Within r2SCAN, CeOsSi in P4/nmm is found to have a shear modulus of elasticity of 46 GPa and a Young's modulus of 118 GPa. orthorhombic Nb-Fe-Sn compound NbFeSn in Pnma was studied in r2SCAN, where its shear modulus of elasticity equals 58 GPa and its Young's modulus equals 152 GPa. Within r²SCAN+rVV10, cubic Th2Mg2C3 (thorium magnesium carbide) in I2_13 is found to have a total magnetic moment per atom of 0.00 μB/atom. tetragonal Tl2La2Ti3O10 (thallium lanthanum titanium oxide) in I4/mmm was studied in r²SCAN+U+rVV10, where its computed band gap E_g equals 2.09 eV. Within HSE06, Li2LuSiN3 in C2/m is found to have a computed band gap E_g of 3.80 eV. Within r²SCAN+rVV10, monoclinic Ta3InCdHgTl2O14 in C2/m is found to have a bulk modulus K of 169 GPa. Within r2SCAN, the (001) surface of NiCuAu6In in P1 (slab: large) is found to have an adsorption energy E_ads of H at the r2SCAN level of -0.11 eV, an adsorption energy E_ads of O at the r2SCAN level of 0.73 eV and a r2SCAN adsorption energy of H relative to that of O of -0.83 eV. TlCo2PtO6 in Cmcm was studied in r2SCAN, where its ΔH_f equals -1.00 eV/atom.